First-principles data

MoTe (12-30) surface (P63/m); r²SCAN+rVV10; E_surf: 0.19 J/m^2